Computed values

Q: What does optB86b-vdW give for a Ta dopant on a Zr site in Hf₂Zr₂Al₃ (P6/mmm) (1-in-12 replacement) (remark: doubtful: it includes the strain energy of another functional's geometry)?
A: The substitution energy is 0.77 eV.

Q: What does hybrid DFT (HSE06) give for a Br dopant on a C site (5-fold site) in rhombohedral Al₄C₃ (1-in-27 replacement)?
A: The substitution energy is 6.05 eV.

Task: estimate the r²SCAN+D3(BJ)-ATM result for Ge substituting for S in orthorhombic SiS2 (Ibam) (1 in 24).
Answer: substitution energy 3.03 eV

Q: What does r²SCAN+SOC give for a Pb dopant on a Si site in La₂AlSi (Pmc2₁) (1-in-8 replacement) (remark: doubtful: it includes the strain energy of another functional's geometry)?
A: The substitution energy is 0.20 eV.

Task: estimate the DFT (r2SCAN) result for a P dopant on a S site (site 1 of 3) in a sheet of Zr₂S₃Se (1-in-18 replacement) (remark: doubtful).
Answer: substitution energy 2.87 eV

Q: What does hybrid DFT (HSE06) give for a Pb dopant on a Sn site in Ti₂ZnSn (P4/mmm) (1-in-8 replacement)?
A: The substitution energy is 0.78 eV.

Q: What does PET-OMat-S (machine-learned potential) give for an Al dopant on a Sn site in Cu3Au-type Pt₃Sn (1-in-8 replacement)?
A: The substitution energy is -1.29 eV.

Task: estimate the hybrid DFT (HSE06) result for a Ge dopant on an Al site (next to 2 Co, 2 Ni and 4 Pt) in CoPt₃Ni₂Al₆ (C2/m) (1-in-12 replacement) (remark: not the ground state; doubtful: it includes the strain energy of another functional's geometry).
Answer: substitution energy 1.75 eV